With rev-vdW-DF2 on r2SCAN+rVV10 geometries, we obtain for the reaction Si-N + HF → Si-F + H-N of one molecule with one Si-N bond in amorphous hydrogenated silicon nitride (SiN:H) with 20 atomic percent hydrogen (simulation cell Si₄₄N₆₂H₂₆) (breaking one 1.86 Å bond picked to give a low-energy product, where the target Si has 4 bonds to N and the outgoing N has 3 to Si, the breaking one meeting the others at 120° and 128°) (remark: not checked against measurements; the glass is a bond-switching model) an E(pre-reaction complex) − E(empty glass) − E(free molecule) of 0.18 eV. Calculations on an In atom (neighbours O at 2.11, 2.18, 2.18, 2.23, 2.25 and 2.35 Å; nearest metal Zn at 3.03 Å; 4.49 Å from the defect) at an O vacancy (charge +1; the missing O was bonded to 4 Zn; nearest metals Zn at 1.8 Å, Zn at 1.9 Å, Zn at 2.0 Å, Zn at 2.3 Å and Ga at 3.5 Å) in amorphous mixed oxide of indium, gallium and zinc in the atomic proportions 1:1:4 with HSE06 on r2SCAN geometries (remark: a learned potential made the glass; this form is never the stable one in HSE06) yield a s-orbital spin population in the atom's PAW sphere of 0.001 electrons, a p contribution to the atom's net spin in its projector augmented-wave (PAW) sphere of 0.000 electrons and a l = 2 spin population in the atom's PAW augmentation sphere of 0.000 electrons. Calculations on Cd substituting for B at the (111) coherent twin boundary in boron phosphide [#216] (rotation twin, q = -1, ΔE = E(defect at twin) − E(defect in bulk on the polar fault's lower-energy side)) with r2SCAN (VASP) (remark: not checked against measurements; uncertain by about 0.005 eV from the potential step across the fault) yield a site energy at 1.0 Å from the fault center toward the anion face (hexagonal stacking) of -0.201 eV, a segregation energy in a cubic-stacked layer 1.6 Å from the fault centre towards the cation face of -0.187 eV, a site energy at 3.6 Å from the fault center toward the anion face (cubic stacking) of 0.126 eV, a segregation energy in a cubic-stacked layer 4.3 Å from the fault centre towards the cation face of 0.022 eV and a segregation energy in a cubic-stacked layer 6.9 Å from the fault centre towards the cation face of 0.002 eV. With r2SCAN + T-matrix, we obtain for Br on Ge's site in zinc-blende GeSi [F-43m] (ordered model, charge +1) (remark: not checked against measurements; rough, as its electronic state depends on the k-points; the real, disordered material conducts heat much less well; rough, as an atom is too loosely held to be harmonic) a frequency of resonant phonon scattering of 1.6 THz. With RPBE//rev-vdW-DF2, we obtain for OH_ads → H_ads + O_ads on O-precovered Rh(111), with 7.9 × 10^14 O atoms/cm² already on the surface (slab area 1.01 × 10⁻¹⁴ cm² per cell) (remark: not checked against measurements; the layer rearranges into a higher form than its reference, and a lower one may exist; the search may have missed a lower arrangement of the layer) a reaction energy with each species adsorbed separately of 0.50 eV. Calculations on the elementary step Al(N(CH₃)₂)Cl* → N(CH₃)₂* + AlCl* over NiAl(110) (Al/Ni-terminated) with RPBE//rev-vdW-DF2 yield a forward barrier Ea,fwd, referenced to the adsorbed reactant of 0.98 eV. With r2SCAN+rVV10, we obtain for single Cr atom on freestanding 1H-WSe₂ monolayer with two adjacent Se vacancies in the top Se layer (remark: this method missed its lab check) a depth of the deepest binding site below the free-atom energy (positive if bound) of 2.82 eV, a penetration transition-state energy vs. free atom of 0.19 eV, an energy at the most stable site relative to bulk Cr of 0.93 eV, an energy relative to bulk Cr at the transition state for passing through of 3.94 eV, an energy at the most stable site relative to an adatom on the pristine sheet of -1.93 eV and an energy relative to an adatom on the pristine sheet at the transition state for passing through of 1.08 eV. With optB88-vdW//rev-vdW-DF2, we obtain for AlH₂(N(CH₃)₂) adsorbed at the Al-terminated (110) face of Al₃Ti (remark: the same calculation in rev-vdW-DF2 missed its lab check; some starts fell apart, so it may be short-lived) a binding energy to the surface (negative if bound) of -2.23 eV and a formation energy w.r.t. Al(s) + CH₄(g) + NH₃(g) + H₂(g) of -0.07 eV. Calculations on an O atom (bonded to 2 In and 2 Zn; 3.02 Å from the defect) at an O vacancy holding one H (charge +1; as H on metal; the missing O was bonded to 2 In and 2 Zn; nearest metals In at 1.9 Å, Zn at 1.9 Å, In at 2.4 Å, Zn at 2.4 Å and Zn at 3.7 Å) in amorphous mixed oxide of indium, gallium and zinc in the atomic proportions 2:1:3 with r2SCAN (remark: such values missed their lab check; a learned potential made the glass) yield a ¹⁷O quadrupole coupling constant (C_Q) of -2.46 MHz and a ηQ of 0.71. With ωB97M-V//ωB97X-D3(BJ), we obtain for gaseous Si(iPr)F3 (name: trifluoro(isopropyl)silane) (remark: not checked against measurements; the ion is at best metastable) a first VDE of the corresponding monoanion of 1.54 eV. Calculations on an O atom (in CO; bonded to C) of the adsorbed product of the step Mo(CO)6 → Mo(CO)5* + CO* on bare Pt(111) (coverage 0.94 per nm²) with PBEsol ΔSCF on r2SCAN+rVV10 geometries (remark: not checked against measurements; the program warned about the relaxation's electronic state; the product may have lower forms) yield a chemical shift ΔEb of the O 1s photoelectron line against C-bonded O in Mo hexacarbonyl vapour, on adding the substrate's work function before adsorption of -3.52 eV. With r2SCAN+SOC + Boltzmann transport with a constant mean free path, we obtain for Zn₇Ta₆ [#166] (r2SCAN lattice parameters and atomic positions) (remark: the same calculation in r2SCAN missed its lab check) an ordinary Hall effect (OHE) coefficient in a weak a-axis magnetic field at 295 K (negative for electrons) of 1.83 ×10⁻¹⁰ m³/C, a low-field ordinary Hall coefficient RH at 295 K for B ∥ c of -35.4 ×10⁻¹⁰ m³/C and an ordinary Hall coefficient R0 in the weak-field limit at 295 K, averaged over directions (negative for electron-like carriers) of -10.6 ×10⁻¹⁰ m³/C. With r2SCAN+rVV10, we obtain for BMe3 adsorbed on TiN(111), with a full layer of NH in the places of the next N (associative (non-dissociative) adsorption at 1.08 nm⁻²) (remark: not checked against measurements; an idealized termination) a ΔE_ads (negative means binding) of -0.44 eV. Calculations on an H atom (neighbours Zn at 1.64 Å (which has 3 O), Zn at 1.85 Å (4 O); nearest O at 2.53 and 2.61 Å) at interstitial H (charge -1; as H on metal; nearest metals Zn at 1.6 Å, Zn at 1.9 Å, Zn at 2.6 Å, Ga at 2.8 Å and Zn at 3.2 Å) in amorphous In-Ga-Zn oxide (In:Ga:Zn = 1:1:2) with HSE06 on r2SCAN geometries (remark: such values missed their lab check, which had only other elements; a learned potential made the glass; usually not the lowest form at this charge) yield a ²H quadrupolar coupling constant (C_Q) of 0.045 MHz and a ηQ of 0.72. With transition-state theory on HSE06-D3(BJ)//r2SCAN+rVV10, we obtain for MoOCl4 adsorbed on a full inhibitor layer of (dimethylamino)trimethylsilane (bound by SiMe3(NMe2) + H* → SiC3H9* + C2H7N; 2.7 per nm²), less one molecule per cell, on amorphous Al2O3 with 7.2 OH per nm² (1.11 nm² cell) (remark: not checked against measurements; one patch of a glass that a learned potential made; the slab has a lower form; with estimated vibrations) an Arrhenius activation energy of molecular desorption at 400 °C of 0.87 eV, a log10(k_des/s⁻¹) for molecular desorption at 250 °C of 8.2, a log10(k_des/s⁻¹) for molecular desorption at 400 °C of 10.1 and a log10(k_des/s⁻¹) for molecular desorption at 550 °C of 11.2. With transition-state theory on optB88-vdW//r2SCAN+rVV10, we obtain for tetrakis(dimethylamido)molybdenum adsorbed on a full inhibitor layer of butanethiol (bound by BuSH → C4H9S* + ½ H2; 5.9 per nm²), less one molecule per cell, on bare Mo(110) slab (A = 1.54 nm², P = 10 Pa) (remark: not checked against measurements; its electronic state is in doubt; with estimated vibrations) a log10 of the equilibrium fractional coverage of the molecular (non-dissociated) precursor state at 250 °C, ignoring its reactions of -7.7.